Simulation summary

[PET-OMat-S+D3(BJ) (machine-learned potential)] BrCl4Cs2HfI (I4mm): shear modulus (VRH average) = 5.90 GPa, Young's modulus (Voigt–Reuss–Hill average) = 15.19 GPa, elastic stiffness constant C11 = 20.71 GPa, elastic stiffness constant C12 = 6.65 GPa, elastic stiffness constant C13 = 9.70 GPa, elastic stiffness constant C33 = 14.46 GPa
[EAM (force field)] AlCo3 (I4/mmm): shear modulus (VRH average) = 57.03 GPa, Young's modulus (Voigt–Reuss–Hill average) = 154.5 GPa, Hill-averaged Poisson ratio = 0.355, longitudinal sound speed in the polycrystalline material = 6.004 km/s, speed of sound (shear waves, polycrystal) = 2.849 km/s, θD^el = 416.4 K
[SevenNet-l3i5 (machine-learned potential)] MgRhRuSi (F-43m): shear modulus (VRH average) = 49.45 GPa, Young's modulus (Voigt–Reuss–Hill average) = 136.4 GPa, elastic stiffness constant C11 = 268.0 GPa, elastic stiffness constant C12 = 148.3 GPa, elastic stiffness constant C44 = 43.52 GPa, Hill-averaged Poisson ratio = 0.379
[PET-OMAD-S (machine-learned potential)] Au8Sn (I4/mmm): shear modulus (VRH average) = 12.52 GPa, Young's modulus (Voigt–Reuss–Hill average) = 36.48 GPa, elastic stiffness constant C11 = 163.0 GPa, elastic stiffness constant C12 = 127.1 GPa, elastic stiffness constant C13 = 135.2 GPa, elastic stiffness constant C33 = 157.5 GPa